## cleavage of the Zr–O bond by aqueous HF2⁻ in the Zr(OH)3-OZr(OH)3 cluster model of ZrO2, 6 further explicit waters, etchant at 1 mol/L, a path on which the metal first binds the new group
LC-ωPBE-D3(BJ)/SMD//B3LYP-D4 results
remark: this method missed its lab check; the change with temperature is unreliable; the metal has fewer neighbors than in many solids, so may react far more easily than its film; the metal may hold too few waters; ωB97M-V's barriers on metals are below measured ones; forms with a further bridge, which can be much lower, were left out
log10 of the Eyring rate per bond in s⁻¹ (80 °C, 1 mol/L of etchant): 3.9

## (0001) face of β-Si3N4 bearing 6.0 NH2 and 6.0 NH per 100 Å², reaction N-H* + Ge(OMe)4 → N-Ge(OMe)3* + MeOH (first ligand exchange), 1.50 nm² cell
rev-vdW-DF2//r2SCAN+rVV10 results
remark: r2SCAN+rVV10 missed its lab check on barriers
activation barrier (from the adsorbed state): 0.53 eV
transition-state energy (relative to the separated reactants): -0.17 eV
reverse barrier (from the adsorbed products): 0.45 eV
overall barrier (largest rise from any state to a later one, desorption included): 0.53 eV

## hydroxylated anatase TiO2(001) at a terminal OH coverage of 4.7 nm⁻², surface O atom (bonded to H and 2 Ti; 1.1 Å below the adsorbate-free surface's top heavy atom) beside the adsorbed product of the step O-H* + TiCl4 → O-TiCl3* + HCl, coverage 0.78 per nm²
HSE06 ΔSCF on r2SCAN+rVV10 geometries results
remark: its lab check passed, but had no case like this; the real surface's full reconstruction is left out; the product may have lower forms
core-level O 1s binding energy (from the vacuum level of the adsorbate-free surface, calibrated to one measured line): 537.05 eV
core-level O 1s binding-energy shift (relative to the substrate's own line): 1.30 eV

## LaF3 (0001) surface, ligand transfer F* + Al(C2H5)3 → C2H5* + AlF(C2H5)2, which hands C2H5 to a top La atom (originally bonded to 9 F), 1.33 nm² cell
r2SCAN+rVV10 results
zero-point correction to the activation barrier (from the adsorbed state): -0.03 eV
zero-point correction to the transition-state energy (relative to the separated reactants): 0.02 eV
zero-point correction to the adsorption energy before reaction: 0.05 eV
zero-point correction to the reaction energy (from the separated reactants to the separated products): 0.00 eV

## freestanding (001)-oriented monoclinic ZrO2 (P21/c) thin film with a thickness of 6 cation layers, 2×1 cell, bare, doped with 1 Sr for Zr and 1 O vacancy per 54 Å² cell, dopants in the outermost cation layer
r2SCAN+rVV10 results
remark: this method missed its lab check; the doped film is only metastable with the dopants in the middle
segregation energy from the film's middle (negative if favorable): -2.098 eV per Sr

## gas-phase ligand exchange between Sn(CH3)2Cl2 and Al(CH3)3 to form Sn(CH3)3Cl and Al(CH3)2Cl
PBE0-D3(BJ)//ωB97X-D3(BJ) results
remark: not checked against measurements
reaction enthalpy at 298 K: -60.3 kJ/mol

## alpha-quartz SiO2 in P3221, Sn on Si's site next to interstitial F, in its lowest form at each charge
HSE06 results
remark: the supercell may bias an open shell's anisotropy; not checked against measurements
transition level above the valence band top at a hydrostatic volume change of -1.5% (0/-1): 1.627 eV
transition level above the valence band top at a hydrostatic volume change of +1.5% (0/-1): 1.581 eV
transition level above the valence band top at -2% biaxial strain in the (001) plane (0/-1): 1.687 eV
transition level above the valence band top at -1% strain under uniaxial stress along [100] in the most favourable orientation (0/-1): 1.632 eV

## amorphous phase of In-Ga-Zn-O with 1:1:4 cation stoichiometry, O atom (bonded to 4 Zn; 2.94 Å from the defect) at an O vacancy (charge 0; the missing O was bonded to 2 Ga and 2 Zn; nearest metals Ga at 1.5 Å, Ga at 1.6 Å, Zn at 2.5 Å, Zn at 2.8 Å and Zn at 3.3 Å)
r2SCAN results
remark: such values missed their lab check; a learned potential made the glass; includes a lasting rearrangement of the glass; the sign means little, as η is near 1
quadrupole coupling C_Q of ¹⁷O: -2.15 MHz
field-gradient asymmetry η: 0.93

## diamond cubic Si in Fd-3m, pair made of substitutional Au and a Mn interstitial, charge -1, spin 5/2, about C3v symmetry, nucleus: Mn with 9 Si at 2.50 to 2.76 Å and 1 Au at 2.52 Å, part of the defect and with the most spin
HSE06 results
remark: transition-metal guests' couplings missed their lab check; sensitive to the k-mesh; rough, as it's sensitive to the k-mesh; the orbital term is left out, and may be large
principal ⁵⁵Mn hyperfine value (smallest in size): -42.6 MHz
principal ⁵⁵Mn hyperfine value (middle in size): -42.6 MHz
principal ⁵⁵Mn hyperfine value (largest in size): -45.1 MHz
core-polarization part of the isotropic ⁵⁵Mn hyperfine coupling: -203 MHz

## HCOOH on Rh(111) in the presence of preadsorbed acac (1.3 ligands/nm²), 1.57 nm² cell, acac: acetylacetonate
rev-vdW-DF2 results
net Bader charge on the adsorbate: -0.03 e
work function change on adsorption: -0.13 eV
highest harmonic wavenumber of the adsorbate: 2925 cm-1

## near-surface O diffusion into the Al-terminated NiAl(100) slab, the most weakly bound atom of an adsorbed layer of 10.6 O atoms/nm² (7 per cell), with the others left on the surface, from its most stable site on the surface to that up to 2.15 Å deep
RPBE on rescaled rev-vdW-DF2 geometries results
remark: not checked against measurements; the layer reconstructs the surface, and other reconstructions may be lower; metastable, as a structure with a displaced host atom lies lower; a whole plane shifted sideways, so it may depend on the slab's size; the saddle leads to a state with a displaced host atom
overall barrier (without zero-point energy): 1.53 eV

## TiAlN2 in I41/amd, He trapped at a vacancy of Al, He next to 6 N and 4 Al, one Ti atom moved from its own site to a site of Al, including the vacancy's formation, He taken from He gas, removed Al referred to the pure element
RPBE on rescaled r2SCAN geometries results
remark: not checked against measurements
solution energy (without zero-point energy): 2.17 eV
solution energy (with zero-point energy from r2SCAN): 2.28 eV

## hydrogen interstitial (H_i) in a-In-Ga-Zn-O with In:Ga:Zn = 3:1:2, 168-atom sample no. 7
r2SCAN + transition-state theory results
remark: a learned potential made the glass; the activation energy is too high, to judge by measurements
log10 of the diffusivity's Arrhenius prefactor in cm²/s (charge +1, 100 to 400 °C): -0.7

## amorphous H12Si108 (a-Si:H, 10 at.% H), reaction Si-H + HBr → Si-Br + H2 of one molecule with one Si-H bond, at one 1.49 Å bond picked for a low transition state, with the attacked Si bonded to H at 1.49, Si at 2.32, Si at 2.32 and Si at 2.35 Å, and the leaving H to 1 Si
transition-state theory on r2SCAN+rVV10 results
remark: not checked against measurements; a learned potential made the glass; other bonds change too; some cells of the glass have a lower form; may be several orders of magnitude too high; the highest of 3 saddles; a higher saddle may lie on the way; no tunnelling or back reaction
log10 of the rate per bond in s⁻¹ (in equilibrium with the gas at 1 bar, 25 °C): 4.3

## wurtzite GaN in P63mc, pair made of B substituting for Ga and Li substituting for Ga, net spin 1 μB at charge +1 and 0 μB at charge 0, in a metastable form at charge +1
HISS results
remark: the same atoms are lower as another defect; such values missed their lab check
emission width at 0 K (electron capture at charge +1): 0.50 eV

## amorphous phase of In-Ga-Zn-O with 4:1:1 cation stoichiometry, In atom (bonded to 5 O; 3.57 Å from the defect) at an O vacancy with one H 3.5 Å away (charge -1; as H on metal; the missing O was bonded to 2 In and 1 Ga; the metals nearest to the vacant site are In at 1.7 Å, In at 1.8 Å, In at 2.1 Å, In at 3.0 Å and In at 3.6 Å)
r2SCAN results
remark: such values missed their lab check, which had only other elements; a learned potential made the glass; it may ionize in a larger cell; metals trap two of the electrons, and in HSE06 such forms are almost never as stable as charge +1
quadrupole coupling C_Q of ¹¹⁵In: 209 MHz
field-gradient asymmetry η: 0.70